| Crystal | Space group | Case | Theory | Remark | Volume [Å³ per atom] |
|---|---|---|---|---|---|
| rhombohedral LiTiSe2 | R-3m, no. 166 | - | PBEsol | - | 17.8 |
| tetragonal Sc2OS2 | P4/nmm, no. 129 | - | SevenNet-0 (machine-learned potential) | - | 17.5 |
| trigonal HfZr3S6Se2 | P3m1, no. 156 | - | rev-vdW-DF2 | - | 23.3 |
| BaCu3Si | P4/nmm | - | HSE06 | - | 19.5 |
| Ti2Fe3Al | P4/mmm | +3% uniaxial strain along [001] | rMS-RPBEl | - | 12.7 |
| AlGa6As7 | R3m | - | PET-OMat-S+D3(BJ) (machine-learned potential) | - | 22.9 |
| YV4Cu3O12 | Im-3 | - | PBEsol | doubtful | 9.5 |
| monoclinic SrLaO4 | C2/m, no. 12 | ordered, space group C2/m, 54% unlike pairs | SevenNet-l3i5 (machine-learned potential) | - | 16.7 |
| hexagonal Sc3Pd2Sn4 | P-6, no. 174 | - | PBEsol | - | 20.7 |
| monoclinic CdHgZn2Te4 | Pm, no. 6 | ordered, space group Pm, 46% unlike pairs | r2SCAN | - | 31.8 |
| rhombohedral Hf2In2C | R-3m, no. 166 | biaxially strained by +1.5% in the (0001) plane | PBEsol | - | 19.5 |
| hexagonal Ir7Ge3Si | P-6m2, no. 187 | - | MACE-MPA-0 (machine-learned potential) | - | 15.3 |